formula  system  functional  remark  result
reaction IrCp(CO)* → Ir(Cp)* + CO* on Ir(211)  -  optB88-vdW//rev-vdW-DF2  the same calculation in rev-vdW-DF2 missed its lab check  forward barrier Ea,fwd, referenced to the adsorbed reactant 0.56 eV
elementary step RhO(CHD)* → RhO* + CHD* over Rh(211)  chd: 1,3-cyclohexadiene  r²SCAN+rVV10//rev-vdW-DF2  the same calculation in rev-vdW-DF2 missed its lab check; the barrier may be too low, as DFT didn't follow the whole path; the slab's lower magnetic state isn't used  forward barrier Ea,fwd, referenced to the adsorbed reactant 0.13 eV
CH3CO* → CH3C* + O* on Ni(111)  -  rev-vdW-DF2  this method missed its lab check  forward barrier Ea,fwd, referenced to the adsorbed reactant 0.93 eV
the reaction CH3CH(CH2)NCH* → CH3CH(CH)NCH* + H* on Al/Co-terminated CoAl(110)  -  RPBE//rev-vdW-DF2  -  forward barrier Ea,fwd, referenced to the adsorbed reactant 0.71 eV
reaction Ta((CH3)3CN)(N(CH3)2)* → Ta(N(CH3)2)* + (CH3)3CN* on Si-terminated TaSi2(10-12)  -  rev-vdW-DF2  this method missed its lab check  forward barrier Ea,fwd, referenced to the adsorbed reactant 1.56 eV
surface step BH2OC(CH3)(CHC(CH3)(O))* → BHOC(CH3)(CHC(CH3)(O))* + H* on the Mo(321) surface  -  rev-vdW-DF2  this method missed its lab check  forward barrier Ea,fwd, referenced to the adsorbed reactant 0.20 eV; saddle-point energy with respect to the gaseous reactant -3.35 eV
the reaction Ti(NH)Cl2* → TiNCl2* + H* on N/Ti-terminated TiN(100)  -  RPBE//rev-vdW-DF2  -  forward barrier Ea,fwd, referenced to the adsorbed reactant 1.30 eV
Al(CH3)ClI* → Al(CH3)Cl* + I* on Al/Sc-terminated Al3Sc(111)  -  rev-vdW-DF2  this method missed its lab check  forward barrier Ea,fwd, referenced to the adsorbed reactant 0.07 eV; saddle-point energy with respect to the gaseous reactant -2.01 eV
the reaction CHNH* → CH* + NH* on Ru(10-11)  -  RPBE//rev-vdW-DF2  -  forward barrier Ea,fwd, referenced to the adsorbed reactant 1.06 eV
CNH2* → CNH* + H* on Ni/Si-terminated NiSi(111)  -  rev-vdW-DF2  this method missed its lab check  forward barrier Ea,fwd, referenced to the adsorbed reactant 0.80 eV
the reaction SiH2Cl2* → SiHCl2* + H* on Si-terminated NiSi2(111)  -  optB88-vdW//rev-vdW-DF2  the same calculation in rev-vdW-DF2 missed its lab check  forward barrier Ea,fwd, referenced to the adsorbed reactant 0.54 eV; saddle-point energy with respect to the gaseous reactant 0.10 eV
the reaction SiH3N(C(CH3)(NCH3))(CH3)* → SiH2N(C(CH3)(NCH3))(CH3)* + H* on Cu(111)  -  optB88-vdW//rev-vdW-DF2  the same calculation in rev-vdW-DF2 missed its lab check; it probably has a faster way to split  forward barrier Ea,fwd, referenced to the adsorbed reactant 0.05 eV; saddle-point energy with respect to the gaseous reactant -0.78 eV